Simulation summary

PET-MAD-S 1.6 (machine-learned potential) run on Ca-Hf-Pd compound CaHf3Pd12 (space group P4/mmm), neutral missing hafnium atom (site 2 of 2), 32-atom supercell, referenced to the pure elements finished: energy of formation = 4.59 eV
r²SCAN run on Ba6S5Te (space group C2/m), neutral H interstitial, 36-atom cell, from the pure elements finished: energy of formation = 1.63 eV
PBEsol run on WCrB (space group Immm), (100) surface, 7.6 Å film finished: work function φ = 4.63 eV
HSE12s run on W-Ru-Co compound W2Ru3Co3 (space group P-6m2), vanadium incorporated on the tungsten sublattice (site 2 of 2), substituted fraction x = 1/6 finished: density of states N(E) averaged over approximately EF ± 0.4 eV = 0.474 states/eV per atom
PBEsol run on yttrium platinum phosphide (Y2Pt8P) (space group Cm), neutral missing platinum atom (site 4 of 5), 33 atoms per supercell finished: density of states N(E) averaged over approximately EF ± 0.4 eV = 0.475 states/eV per atom
PBEsol run on CdZn4SeTe4 (space group Cm), neutral Te vacancy (site 2 of 4), 30-atom cell finished: average outward movement of the atoms coordinating the defect site = -0.418 Å, maximum host-atom displacement Δr_max = 0.710 Å
PET-OMat-S (machine-learned potential) run on ScCo6Ge4Si2 (space group P6/mmm) finished: softest optical mode frequency at q = 0 (negative if unstable) = -67.33 cm^-1
EAM (force field) run on ZrPd2Cu (space group Pmmn) finished: volume = 16.1 A^3/atom
LDA run on Ti2GaC MAX phase(10-10) surface, 10.5 Å slab finished: work function φ = 3.77 eV
r2SCAN+SOC run on lanthanum ruthenium rhodium germanide (La2Ru3RhGe4) (space group P-4m2), neutral missing germanium atom (next to 1 Ge and 4 Ru), 30-atom supercell, referenced to the pure elements (remark: doubtful: it includes the strain energy of another functional's geometry) finished: energy of formation = 4.17 eV
HSEsol run on ordered Li2MnBr3.5Cl0.5 (space group Imm2), long dopant–dopant distance (remark: doubtful: it includes the strain energy of another functional's geometry) finished: binding energy Eb of the defect pair (negative for attraction) = -0.002 eV
r2SCAN+SOC run on magnesium yttrium tin nitride (Mg2YSnN) (space group P4/mmm), neutral missing yttrium atom, 30 atoms per supercell finished: density of states N(E) averaged over approximately EF ± 0.4 eV = 0.280 states/eV per atom